Relaxed structures from a DFT study of these cases:
- tricarbonyl(trimethylenemethane)ruthenium adsorbed on a full inhibitor layer of (dimethylamino)trimethylsilane (bound by SiMe3(NMe2) → SiC5H14N* + ½ H2; 2.0 per nm²) on bare Cu(100)
- the reaction Ru(tmm)(CO)3 → Ru(tmm)(CO)2* + CO* (Ru(tmm)(CO)3 = tricarbonyl(trimethylenemethane)ruthenium) at a full inhibitor layer of (dimethylamino)trimethylsilane (bound by SiMe3(NMe2) → SiC5H14N* + ½ H2; 2.0 per nm²) on bare Cu(100)
- tricarbonyl(trimethylenemethane)ruthenium adsorbed on a full inhibitor layer of (dimethylamino)trimethylsilane (bound by SiMe3(NMe2) → SiC5H14N* + ½ H2; 2.0 per nm²), less one molecule per cell, on bare Cu(100)
- the reaction Ru(tmm)(CO)3 → Ru(tmm)(CO)2* + CO* (Ru(tmm)(CO)3 = tricarbonyl(trimethylenemethane)ruthenium) at a full inhibitor layer of (dimethylamino)trimethylsilane (bound by SiMe3(NMe2) → SiC5H14N* + ½ H2; 2.0 per nm²), less one molecule per cell, on bare Cu(100)

They can include metastable forms and reference structures, such as a clean host or a free molecule. Learned potentials proposed many of the starting structures, and made any amorphous part.

A slab (C17Cu64H34N2O3RuSi2), relaxed in r2SCAN+rVV10 with the first 32 atoms held:
123
Lattice="10.07 0 0 0 10.07 0 0 0 27.5" pbc="T T F"
Cu 1.259 1.259 6
Cu 3.776 1.259 6
Cu 6.294 1.259 6
Cu 8.811 1.259 6
Cu 1.259 3.776 6
Cu 3.776 3.776 6
Cu 6.294 3.776 6
Cu 8.811 3.776 6
Cu 1.259 6.294 6
Cu 3.776 6.294 6
Cu 6.294 6.294 6
Cu 8.811 6.294 6
Cu 1.259 8.811 6
Cu 3.776 8.811 6
Cu 6.294 8.811 6
Cu 8.811 8.811 6
Cu 0 0 7.78
Cu 2.518 0 7.78
Cu 5.035 0 7.78
Cu 7.552 0 7.78
Cu 0 2.518 7.78
Cu 2.518 2.518 7.78
Cu 5.035 2.518 7.78
Cu 7.552 2.518 7.78
Cu 0 5.035 7.78
Cu 2.518 5.035 7.78
Cu 5.035 5.035 7.78
Cu 7.552 5.035 7.78
Cu 0 7.552 7.78
Cu 2.518 7.552 7.78
Cu 5.035 7.552 7.78
Cu 7.552 7.552 7.78
Cu 1.273 1.26 9.535
Cu 8.795 1.262 9.536
Cu 3.78 6.3 9.545
Cu 3.814 1.253 9.617
Cu 6.241 1.26 9.599
Cu 3.799 3.742 9.585
Cu 1.232 3.817 9.572
Cu 6.29 3.759 9.617
Cu 8.804 3.798 9.554
Cu 1.212 6.3 9.614
Cu 6.322 6.272 9.572
Cu 8.844 6.301 9.594
Cu 1.247 8.781 9.584
Cu 3.796 8.834 9.568
Cu 6.278 8.83 9.552
Cu 8.836 8.786 9.581
Cu 7.576 0.003 11.249
Cu 2.453 2.524 11.248
Cu 7.522 7.563 11.234
Cu 0.009 0.054 11.252
Cu 7.556 2.488 11.263
Cu 10.051 2.5 11.256
Cu 2.537 5.042 11.259
Cu 5.043 5.067 11.273
Cu 2.55 7.54 11.269
Cu 5.034 7.531 11.294
Cu 2.505 10.059 11.265
Cu 0.002 5.01 11.445
Cu 7.589 5.03 11.381
Cu 5.016 2.525 11.504
Cu 0.024 7.607 11.508
Cu 5.068 10.014 11.496
C 9.005 4.965 13.185
H 7.959 5.32 13.339
H 2.645 2.997 13.355
H 7.917 1.76 13.506
H 8.522 9.291 13.495
C 5.25 9.703 13.462
H 2.972 1.272 13.649
H 9.024 3.94 13.574
H 4.431 4.6 13.646
H 2.319 5.726 13.631
N 4.688 2.512 13.652
H 7.813 7.678 13.673
N 9.929 7.729 13.688
H 6.026 8.959 13.656
H 4.308 9.26 13.811
H 0.807 9.607 13.801
C 3.261 2.287 13.932
H 6.094 4.063 13.914
H 1.9 8.227 13.939
C 8.625 8.33 14.013
C 5.051 3.843 14.141
C 0.916 8.603 14.227
Si 9.998 6.042 14.313
Si 5.629 1.164 14.398
C 7.425 1.672 14.484
C 1.719 5.573 14.536
O 5.57 6.685 14.603
H 1.778 4.515 14.802
H 3.029 2.441 14.996
H 7.536 2.627 15.005
H 7.98 0.925 15.06
H 8.512 8.498 15.094
H 4.891 3.939 15.226
H 0.861 8.681 15.322
H 2.174 6.143 15.352
C 5.314 6.746 15.717
C 9.26 6.035 16.048
H 8.18 6.2 16.047
C 5.068 1.068 16.196
H 4.047 0.697 16.297
H 9.437 5.054 16.5
H 5.721 0.377 16.735
H 5.128 2.03 16.716
H 9.716 6.784 16.704
H 3.714 4.326 16.97
H 6.179 4.236 17.261
Ru 4.993 6.806 17.599
C 3.565 8.079 17.563
O 2.665 8.786 17.558
C 3.675 5.003 17.814
C 6.444 7.997 17.96
C 6.072 4.911 18.102
H 2.686 5.229 18.194
O 7.337 8.674 18.192
C 4.786 5.06 18.713
H 6.959 5.06 18.705
C 4.706 6.086 19.705
H 3.738 6.331 20.125
H 5.562 6.263 20.344

A slab (C17Cu64H34N2O3RuSi2), relaxed in r2SCAN+rVV10 with the first 32 atoms held:
123
Lattice="10.07 0 0 0 10.07 0 0 0 27.5" pbc="T T F"
Cu 1.259 1.259 6
Cu 3.776 1.259 6
Cu 6.294 1.259 6
Cu 8.811 1.259 6
Cu 1.259 3.776 6
Cu 3.776 3.776 6
Cu 6.294 3.776 6
Cu 8.811 3.776 6
Cu 1.259 6.294 6
Cu 3.776 6.294 6
Cu 6.294 6.294 6
Cu 8.811 6.294 6
Cu 1.259 8.811 6
Cu 3.776 8.811 6
Cu 6.294 8.811 6
Cu 8.811 8.811 6
Cu 0 0 7.78
Cu 2.518 0 7.78
Cu 5.035 0 7.78
Cu 7.552 0 7.78
Cu 0 2.518 7.78
Cu 2.518 2.518 7.78
Cu 5.035 2.518 7.78
Cu 7.552 2.518 7.78
Cu 0 5.035 7.78
Cu 2.518 5.035 7.78
Cu 5.035 5.035 7.78
Cu 7.552 5.035 7.78
Cu 0 7.552 7.78
Cu 2.518 7.552 7.78
Cu 5.035 7.552 7.78
Cu 7.552 7.552 7.78
Cu 1.274 1.26 9.535
Cu 8.795 1.261 9.535
Cu 3.779 6.3 9.546
Cu 3.814 1.255 9.615
Cu 6.241 1.261 9.599
Cu 3.8 3.743 9.585
Cu 1.234 3.816 9.571
Cu 6.289 3.758 9.618
Cu 8.803 3.797 9.554
Cu 1.211 6.3 9.612
Cu 6.32 6.272 9.573
Cu 8.842 6.3 9.594
Cu 1.246 8.782 9.584
Cu 3.794 8.833 9.567
Cu 6.277 8.829 9.55
Cu 8.834 8.785 9.58
Cu 7.576 0.003 11.247
Cu 7.517 7.56 11.235
Cu 0.01 0.053 11.25
Cu 2.455 2.525 11.25
Cu 7.556 2.486 11.264
Cu 10.052 2.499 11.255
Cu 2.538 5.044 11.259
Cu 5.044 5.069 11.276
Cu 2.545 7.541 11.268
Cu 5.03 7.534 11.297
Cu 2.507 10.06 11.265
Cu 0.002 5.008 11.441
Cu 7.588 5.027 11.381
Cu 5.017 2.527 11.506
Cu 0.019 7.605 11.503
Cu 5.067 10.019 11.489
C 9.017 4.953 13.187
H 7.965 5.286 13.341
H 2.661 3.02 13.362
H 7.912 1.725 13.497
H 8.446 9.256 13.467
C 5.219 9.689 13.453
H 9.056 3.927 13.573
H 2.316 5.772 13.604
H 7.775 7.623 13.629
H 2.964 1.29 13.657
N 4.697 2.508 13.659
H 4.457 4.599 13.688
N 9.889 7.731 13.675
H 5.975 8.926 13.654
H 4.264 9.269 13.798
H 0.714 9.636 13.786
C 3.267 2.302 13.94
H 6.12 4.045 13.914
H 1.842 8.287 13.956
C 8.566 8.295 13.982
C 5.081 3.831 14.16
C 0.844 8.638 14.223
Si 9.997 6.048 14.309
Si 5.622 1.142 14.394
C 7.424 1.635 14.477
C 1.728 5.617 14.517
O 5.637 6.681 14.731
H 1.811 4.563 14.794
H 7.977 0.884 15.048
H 3.036 2.458 15.004
H 7.54 2.587 15.002
H 8.429 8.455 15.062
H 4.947 3.911 15.25
H 2.181 6.204 15.322
H 0.766 8.725 15.317
C 5.298 6.736 15.823
C 9.276 6.034 16.052
H 8.193 6.178 16.064
C 5.065 1.03 16.192
H 4.032 0.691 16.289
H 9.477 5.057 16.504
H 5.696 0.301 16.708
H 5.162 1.975 16.736
H 9.726 6.792 16.701
H 3.598 4.309 16.877
H 6.015 4.202 17.427
O 2.52 8.788 17.445
C 3.405 8.065 17.517
C 3.47 4.973 17.722
Ru 4.807 6.774 17.67
H 2.446 5.198 17.996
C 6.213 7.958 18.196
C 5.822 4.868 18.259
O 7.074 8.633 18.533
C 4.48 5.016 18.733
H 6.64 5.004 18.956
C 4.296 6.031 19.722
H 3.289 6.274 20.036
H 5.078 6.197 20.453

A slab (C17Cu64H34N2O3RuSi2), relaxed in r2SCAN+rVV10 with the first 32 atoms held:
123
Lattice="10.07 0 0 0 10.07 0 0 0 27.5" pbc="T T F"
Cu 1.259 1.259 6
Cu 3.776 1.259 6
Cu 6.294 1.259 6
Cu 8.811 1.259 6
Cu 1.259 3.776 6
Cu 3.776 3.776 6
Cu 6.294 3.776 6
Cu 8.811 3.776 6
Cu 1.259 6.294 6
Cu 3.776 6.294 6
Cu 6.294 6.294 6
Cu 8.811 6.294 6
Cu 1.259 8.811 6
Cu 3.776 8.811 6
Cu 6.294 8.811 6
Cu 8.811 8.811 6
Cu 0 0 7.78
Cu 2.518 0 7.78
Cu 5.035 0 7.78
Cu 7.552 0 7.78
Cu 0 2.518 7.78
Cu 2.518 2.518 7.78
Cu 5.035 2.518 7.78
Cu 7.552 2.518 7.78
Cu 0 5.035 7.78
Cu 2.518 5.035 7.78
Cu 5.035 5.035 7.78
Cu 7.552 5.035 7.78
Cu 0 7.552 7.78
Cu 2.518 7.552 7.78
Cu 5.035 7.552 7.78
Cu 7.552 7.552 7.78
Cu 1.252 1.262 9.529
Cu 8.82 3.804 9.544
Cu 3.796 6.288 9.543
Cu 3.81 1.246 9.599
Cu 8.762 1.247 9.568
Cu 6.266 1.26 9.579
Cu 3.806 3.731 9.57
Cu 1.245 3.812 9.563
Cu 6.312 3.763 9.593
Cu 1.227 6.306 9.597
Cu 6.319 6.284 9.579
Cu 8.848 6.338 9.587
Cu 1.218 8.789 9.57
Cu 3.808 8.801 9.588
Cu 6.276 8.801 9.577
Cu 8.792 8.83 9.621
Cu 2.479 2.514 11.244
Cu 2.547 5.032 11.236
Cu 2.476 10.064 11.238
Cu 10.032 0.071 11.265
Cu 0.009 2.514 11.255
Cu 7.592 2.537 11.258
Cu 5.055 4.989 11.265
Cu 2.549 7.55 11.252
Cu 7.542 7.582 11.272
Cu 0.004 5.037 11.403
Cu 7.604 5.06 11.357
Cu 5.021 7.433 11.437
Cu 5.007 10.004 11.373
Cu 7.438 0.047 11.472
Cu 5.065 2.486 11.453
Cu 0.056 7.638 11.499
C 9.022 5.167 13.136
C 5.1 7.089 13.222
C 6.15 10.02 13.218
H 8.047 5.672 13.308
H 5.1 9.647 13.287
H 2.871 2.704 13.403
H 2.411 5.542 13.39
H 8.405 2.285 13.531
H 4.413 4.558 13.504
N 4.974 2.54 13.586
H 8.927 4.169 13.563
H 6.704 9.179 13.639
H 9.004 9.477 13.588
H 6.153 4.285 13.745
N 0.194 7.783 13.655
H 1.37 9.53 13.689
H 3.449 1.069 13.761
H 2.299 8.027 13.778
H 8.177 7.945 13.914
C 3.612 2.127 13.979
C 5.155 3.93 14.008
C 1.383 8.519 14.116
C 9.082 8.522 14.123
Si 0.12 6.084 14.236
Si 6.185 1.418 14.321
C 1.85 5.41 14.326
O 5.142 6.845 14.361
C 7.888 2.148 14.488
H 1.805 4.338 14.536
H 3.425 2.307 15.046
H 8.473 1.418 15.06
H 7.902 3.085 15.05
H 5.005 4.051 15.086
H 2.419 5.888 15.129
H 1.397 8.604 15.209
H 9.133 8.719 15.201
C 9.564 6.084 16.006
C 5.603 1.202 16.093
H 8.5 6.317 16.068
H 4.724 0.568 16.193
H 9.707 5.085 16.43
H 5.351 2.176 16.527
H 6.327 4.348 16.617
H 3.753 4.437 16.599
H 0.035 6.791 16.642
H 6.397 0.781 16.708
Ru 5.137 6.975 16.716
C 6.617 8.127 16.838
C 3.786 8.281 16.809
O 7.535 8.762 17.123
O 2.96 9.041 17.072
C 3.838 5.223 17.338
C 6.282 5.134 17.36
H 2.913 5.512 17.824
H 7.213 5.353 17.867
C 5.061 5.395 18.045
C 5.102 6.612 18.821
H 4.194 6.943 19.312
H 6.023 6.87 19.33

A slab (C17Cu64H34N2O3RuSi2), relaxed in r2SCAN+rVV10 with the first 32 atoms held:
123
Lattice="10.07 0 0 0 10.07 0 0 0 27.5" pbc="T T F"
Cu 1.259 1.259 6
Cu 3.776 1.259 6
Cu 6.294 1.259 6
Cu 8.811 1.259 6
Cu 1.259 3.776 6
Cu 3.776 3.776 6
Cu 6.294 3.776 6
Cu 8.811 3.776 6
Cu 1.259 6.294 6
Cu 3.776 6.294 6
Cu 6.294 6.294 6
Cu 8.811 6.294 6
Cu 1.259 8.811 6
Cu 3.776 8.811 6
Cu 6.294 8.811 6
Cu 8.811 8.811 6
Cu 0 0 7.78
Cu 2.518 0 7.78
Cu 5.035 0 7.78
Cu 7.552 0 7.78
Cu 0 2.518 7.78
Cu 2.518 2.518 7.78
Cu 5.035 2.518 7.78
Cu 7.552 2.518 7.78
Cu 0 5.035 7.78
Cu 2.518 5.035 7.78
Cu 5.035 5.035 7.78
Cu 7.552 5.035 7.78
Cu 0 7.552 7.78
Cu 2.518 7.552 7.78
Cu 5.035 7.552 7.78
Cu 7.552 7.552 7.78
Cu 1.257 1.262 9.533
Cu 8.816 3.797 9.549
Cu 3.776 6.275 9.525
Cu 8.772 1.246 9.569
Cu 3.81 1.262 9.599
Cu 6.27 1.277 9.577
Cu 3.808 3.739 9.584
Cu 1.242 3.806 9.571
Cu 6.305 3.772 9.606
Cu 1.222 6.299 9.611
Cu 6.323 6.275 9.565
Cu 8.847 6.327 9.591
Cu 1.223 8.785 9.576
Cu 3.795 8.812 9.566
Cu 6.285 8.807 9.557
Cu 8.809 8.824 9.612
Cu 2.538 5.02 11.249
Cu 2.487 10.067 11.245
Cu 10.048 0.058 11.273
Cu 0.015 2.504 11.264
Cu 2.496 2.508 11.265
Cu 7.586 2.533 11.268
Cu 5.046 5.01 11.297
Cu 5.03 7.471 11.319
Cu 2.548 7.553 11.251
Cu 7.553 7.577 11.254
Cu 5.018 10.047 11.328
Cu 7.478 0.039 11.435
Cu 10.046 5.023 11.416
Cu 7.58 5.051 11.374
Cu 5.061 2.535 11.5
Cu 0.053 7.629 11.523
C 8.947 5.124 13.141
C 4.834 7.057 13.076
C 6.231 9.936 13.11
H 5.151 9.639 13.155
H 2.354 5.352 13.333
H 8.003 5.683 13.318
H 6.69 9.024 13.499
H 8.473 2.146 13.621
H 2.961 2.547 13.607
H 8.796 4.127 13.56
N 0.189 7.69 13.712
H 9.024 9.401 13.699
H 3.553 0.904 13.849
N 5.055 2.403 13.847
H 2.294 7.903 13.777
H 1.386 9.42 13.799
H 4.436 4.403 13.991
H 8.177 7.875 13.998
C 3.692 1.941 14.158
H 6.197 4.153 14.155
Si 0.093 5.974 14.248
O 4.684 6.871 14.204
C 1.401 8.389 14.171
C 9.092 8.434 14.209
C 1.804 5.243 14.28
Si 6.295 1.198 14.376
C 5.214 3.739 14.368
H 1.717 4.172 14.483
C 7.968 1.991 14.582
H 7.939 2.931 15.134
H 2.415 5.69 15.068
H 8.588 1.301 15.163
H 3.481 2.028 15.233
H 1.462 8.413 15.269
H 9.15 8.602 15.294
H 5.06 3.715 15.508
C 9.601 5.937 16.036
H 4.857 10.03 16.007
C 5.78 0.543 16.052
H 8.573 6.272 16.171
H 9.664 4.91 16.409
H 6.559 9.944 16.425
H 0.173 6.549 16.678
O 6.32 7.265 16.673
H 5.649 1.342 16.786
C 5.935 6.191 16.829
H 2.446 4.505 16.994
Ru 5.306 4.478 17.296
C 7 3.717 17.599
H 3.43 2.327 17.688
C 3.135 5 17.667
H 2.954 6.053 17.849
O 8.01 3.254 17.905
C 4.097 2.877 18.342
C 3.78 4.225 18.671
H 4.666 2.285 19.048
C 4.851 4.921 19.346
H 4.734 5.979 19.549
H 5.456 4.373 20.058

A slab (C12Cu64H20NO3RuSi), relaxed in r2SCAN+rVV10 with the first 32 atoms held:
102
Lattice="10.07 0 0 0 10.07 0 0 0 22.5" pbc="T T F"
Cu 1.259 1.259 6
Cu 3.776 1.259 6
Cu 6.294 1.259 6
Cu 8.811 1.259 6
Cu 1.259 3.776 6
Cu 3.776 3.776 6
Cu 6.294 3.776 6
Cu 8.811 3.776 6
Cu 1.259 6.294 6
Cu 3.776 6.294 6
Cu 6.294 6.294 6
Cu 8.811 6.294 6
Cu 1.259 8.811 6
Cu 3.776 8.811 6
Cu 6.294 8.811 6
Cu 8.811 8.811 6
Cu 0 0 7.78
Cu 2.518 0 7.78
Cu 5.035 0 7.78
Cu 7.552 0 7.78
Cu 0 2.518 7.78
Cu 2.518 2.518 7.78
Cu 5.035 2.518 7.78
Cu 7.552 2.518 7.78
Cu 0 5.035 7.78
Cu 2.518 5.035 7.78
Cu 5.035 5.035 7.78
Cu 7.552 5.035 7.78
Cu 0 7.552 7.78
Cu 2.518 7.552 7.78
Cu 5.035 7.552 7.78
Cu 7.552 7.552 7.78
Cu 3.78 6.288 9.546
Cu 1.292 1.252 9.577
Cu 3.787 1.273 9.609
Cu 6.263 1.273 9.56
Cu 8.792 1.294 9.561
Cu 3.808 3.729 9.588
Cu 1.271 3.772 9.589
Cu 6.314 3.769 9.59
Cu 8.814 3.784 9.573
Cu 1.221 6.285 9.594
Cu 6.314 6.281 9.571
Cu 8.844 6.32 9.574
Cu 1.242 8.793 9.616
Cu 3.753 8.818 9.564
Cu 6.247 8.832 9.562
Cu 8.82 8.791 9.552
Cu 10.024 0.03 11.238
Cu 7.506 7.589 11.233
Cu 7.542 10.064 11.235
Cu 0.005 2.502 11.284
Cu 7.524 2.473 11.35
Cu 2.56 5.022 11.262
Cu 5.056 5.052 11.266
Cu 7.63 5.093 11.332
Cu 2.48 7.489 11.267
Cu 5.042 7.51 11.315
Cu 5.02 0.016 11.365
Cu 2.564 2.522 11.425
Cu 0.032 5.038 11.389
Cu 2.477 9.994 11.424
Cu 5.077 2.534 11.507
Cu 10.035 7.628 11.533
C 3.827 9.365 12.882
C 6.341 2.978 13.149
C 9.028 4.937 13.098
C 1.85 1.961 13.209
H 7.387 2.659 13.32
H 6.293 4.058 13.296
H 7.983 5.271 13.28
O 4.028 8.232 13.27
H 9.075 3.91 13.469
H 2.318 5.935 13.535
Ru 3.63 1.149 13.562
H 7.629 7.524 13.612
H 8.261 9.179 13.551
O 0.804 2.249 13.686
N 9.753 7.7 13.688
H 0.493 9.635 13.896
H 6.403 0.364 13.981
C 8.402 8.193 14.009
C 5.49 2.314 14.137
H 1.663 8.318 14.088
H 4.104 3.953 14.318
Si 9.981 6.009 14.264
C 0.644 8.63 14.304
C 1.73 5.638 14.412
C 5.651 0.944 14.507
H 1.843 4.558 14.536
C 4.353 2.966 14.695
H 8.257 8.29 15.093
C 2.962 0.523 15.19
H 2.165 6.126 15.289
H 0.508 8.683 15.392
H 5.491 0.658 15.54
H 4.095 2.786 15.731
C 9.266 5.868 15.994
H 8.178 5.958 16.009
O 2.575 0.154 16.207
H 9.517 4.881 16.396
H 9.681 6.611 16.681

A slab (C12Cu64H20NO3RuSi), relaxed in r2SCAN+rVV10 with the first 32 atoms held:
102
Lattice="10.07 0 0 0 10.07 0 0 0 22.5" pbc="T T F"
Cu 1.259 1.259 6
Cu 3.776 1.259 6
Cu 6.294 1.259 6
Cu 8.811 1.259 6
Cu 1.259 3.776 6
Cu 3.776 3.776 6
Cu 6.294 3.776 6
Cu 8.811 3.776 6
Cu 1.259 6.294 6
Cu 3.776 6.294 6
Cu 6.294 6.294 6
Cu 8.811 6.294 6
Cu 1.259 8.811 6
Cu 3.776 8.811 6
Cu 6.294 8.811 6
Cu 8.811 8.811 6
Cu 0 0 7.78
Cu 2.518 0 7.78
Cu 5.035 0 7.78
Cu 7.552 0 7.78
Cu 0 2.518 7.78
Cu 2.518 2.518 7.78
Cu 5.035 2.518 7.78
Cu 7.552 2.518 7.78
Cu 0 5.035 7.78
Cu 2.518 5.035 7.78
Cu 5.035 5.035 7.78
Cu 7.552 5.035 7.78
Cu 0 7.552 7.78
Cu 2.518 7.552 7.78
Cu 5.035 7.552 7.78
Cu 7.552 7.552 7.78
Cu 6.274 1.267 9.55
Cu 8.824 1.259 9.529
Cu 8.811 3.793 9.534
Cu 3.759 6.295 9.519
Cu 6.324 6.271 9.53
Cu 1.304 1.257 9.582
Cu 3.779 1.26 9.605
Cu 1.254 3.775 9.592
Cu 3.781 3.769 9.584
Cu 6.287 3.794 9.595
Cu 1.189 6.297 9.611
Cu 8.82 6.307 9.597
Cu 1.258 8.808 9.616
Cu 3.78 8.814 9.592
Cu 6.263 8.818 9.568
Cu 8.839 8.781 9.564
Cu 7.591 0.012 11.233
Cu 7.562 2.473 11.241
Cu 7.502 7.583 11.231
Cu 0.001 0.039 11.263
Cu 10.045 2.5 11.258
Cu 2.509 5.038 11.26
Cu 5.023 5.06 11.337
Cu 2.494 7.515 11.263
Cu 5.024 7.52 11.335
Cu 5.092 0.01 11.36
Cu 2.496 2.539 11.417
Cu 5.057 2.556 11.367
Cu 7.586 4.994 11.364
Cu 10.049 5.017 11.411
Cu 2.543 10.017 11.431
Cu 10.038 7.625 11.543
C 5.227 6.263 12.835
C 8.955 4.847 13.128
H 7.89 5.085 13.345
Ru 3.842 1.342 13.355
H 7.501 7.334 13.427
C 3.435 9.566 13.408
C 2.073 2.067 13.471
H 9.081 3.816 13.484
H 2.195 6.049 13.495
H 8 9.039 13.487
H 5.945 3.392 13.623
H 6.725 1.062 13.659
N 9.582 7.661 13.699
C 8.179 8.044 13.91
O 3.443 8.493 13.876
H 0.228 9.639 13.897
O 1.051 2.33 13.974
O 5.345 6.272 13.994
C 5.068 3.079 14.183
C 5.856 0.8 14.255
Si 9.881 5.978 14.274
C 1.653 5.708 14.386
H 1.374 8.378 14.383
C 0.332 8.667 14.396
H 1.848 4.641 14.505
H 4.442 3.881 14.555
H 5.855 9.88 14.697
C 5.136 1.85 14.908
H 7.925 8.075 14.979
H 2.082 6.227 15.248
H 0.004 8.787 15.438
C 3.937 1.445 15.563
H 3.896 0.468 16.029
H 3.284 2.203 15.98
C 9.19 5.814 16.011
H 8.099 5.86 16.03
H 9.481 4.839 16.413
H 9.58 6.576 16.692

A slab (C12Cu64H20NO3RuSi), relaxed in r2SCAN+rVV10 with the first 32 atoms held:
102
Lattice="10.07 0 0 0 10.07 0 0 0 22.5" pbc="T T F"
Cu 1.259 1.259 6
Cu 3.776 1.259 6
Cu 6.294 1.259 6
Cu 8.811 1.259 6
Cu 1.259 3.776 6
Cu 3.776 3.776 6
Cu 6.294 3.776 6
Cu 8.811 3.776 6
Cu 1.259 6.294 6
Cu 3.776 6.294 6
Cu 6.294 6.294 6
Cu 8.811 6.294 6
Cu 1.259 8.811 6
Cu 3.776 8.811 6
Cu 6.294 8.811 6
Cu 8.811 8.811 6
Cu 0 0 7.78
Cu 2.518 0 7.78
Cu 5.035 0 7.78
Cu 7.552 0 7.78
Cu 0 2.518 7.78
Cu 2.518 2.518 7.78
Cu 5.035 2.518 7.78
Cu 7.552 2.518 7.78
Cu 0 5.035 7.78
Cu 2.518 5.035 7.78
Cu 5.035 5.035 7.78
Cu 7.552 5.035 7.78
Cu 0 7.552 7.78
Cu 2.518 7.552 7.78
Cu 5.035 7.552 7.78
Cu 7.552 7.552 7.78
Cu 6.274 1.267 9.549
Cu 8.823 1.26 9.529
Cu 8.81 3.793 9.535
Cu 3.759 6.294 9.521
Cu 6.325 6.271 9.531
Cu 1.304 1.257 9.582
Cu 3.778 1.259 9.605
Cu 1.252 3.776 9.592
Cu 3.781 3.769 9.583
Cu 6.287 3.794 9.596
Cu 1.189 6.297 9.612
Cu 8.82 6.305 9.597
Cu 1.259 8.808 9.616
Cu 3.781 8.813 9.592
Cu 6.263 8.817 9.568
Cu 8.84 8.78 9.563
Cu 7.593 0.012 11.231
Cu 7.559 2.473 11.243
Cu 7.504 7.583 11.229
Cu 0 0.037 11.263
Cu 10.044 2.499 11.259
Cu 2.508 5.038 11.26
Cu 5.025 5.053 11.341
Cu 2.495 7.513 11.267
Cu 5.028 7.512 11.334
Cu 5.095 0.008 11.359
Cu 2.493 2.545 11.415
Cu 5.055 2.554 11.365
Cu 7.585 4.992 11.368
Cu 10.048 5.017 11.412
Cu 2.538 10.014 11.431
Cu 10.039 7.625 11.546
C 5.22 6.236 12.841
C 8.959 4.846 13.132
Ru 3.828 1.337 13.342
H 7.892 5.076 13.351
H 7.502 7.322 13.416
C 3.403 9.557 13.36
C 2.066 2.078 13.467
H 9.09 3.815 13.483
H 2.196 6.04 13.494
H 7.992 9.029 13.488
H 6.712 1.04 13.649
H 5.937 3.37 13.666
N 9.58 7.66 13.705
O 3.414 8.485 13.833
C 8.174 8.033 13.908
H 0.217 9.64 13.909
O 1.048 2.345 13.974
O 5.335 6.26 14.001
C 5.838 0.763 14.231
C 5.059 3.046 14.217
Si 9.883 5.977 14.278
C 1.656 5.712 14.391
H 1.362 8.384 14.412
C 0.318 8.67 14.411
H 1.852 4.647 14.526
H 4.434 3.839 14.607
H 5.835 9.831 14.646
C 5.12 1.797 14.91
H 7.911 8.059 14.975
H 2.085 6.244 15.243
H 10.046 8.79 15.448
C 3.92 1.379 15.552
H 3.874 0.389 15.989
H 3.268 2.126 15.989
C 9.193 5.81 16.015
H 8.102 5.852 16.035
H 9.487 4.836 16.416
H 9.581 6.572 16.696
